When a neutral missing yttrium atom (site 1 of 2) in monoclinic Y6As5S [C2/m] (36-atom supercell, elemental reference states) is calculated with SevenNet-0 (machine-learned potential), the formation energy is 3.79 eV.
When a neutral N vacancy (next to 1 Al and 5 Sc) in Sc6AlN7 [R-3] (28-atom cell, from the pure elements) is calculated with HSE06 hybrid DFT (remark: doubtful: it includes the strain energy of another functional's geometry), the formation energy is 3.72 eV.